DFT (r2SCAN) run on Fe2PaY2 [C2/c, monoclinic] finished: average volume per atom = 21.7 Å³/atom
rev-vdW-DF2 run on PoTe [Cmcm] finished: average volume per atom = 34.6 Å³/atom
DFT (r2SCAN) run on Ag3Be8Ga2AlO14 [P-3m1], temperature: 300 finished: lattice contribution to the thermal conductivity at 300 K (directional average, single isotope per element, r2SCAN + BTE) = 39.21 W/m·K, relative weight of four-phonon processes in the scattering of heat-conducting phonons at 300 K (r2SCAN Boltzmann transport) = 5.8 %, phonon mean free path at 50% cumulative lattice thermal conductivity at 300 K (BTE, r2SCAN) = 29.0 nm
DFT (r2SCAN) run on HfNb4N [I4/mmm] finished: bulk modulus B = 195 GPa